Computed values

tetragonal ZrNbCu$_2$Si$_4$ [P4mm] was studied in HISS, where its density of electronic states g(E) within roughly 0.4 eV on either side of the Fermi level equals 0.150 states/eV per atom.

distorted 1T-NbTe$_2$ was studied in optB88-vdW, where its density of electronic states g(E) within roughly 0.4 eV on either side of the Fermi level equals 0.474 states/eV per atom.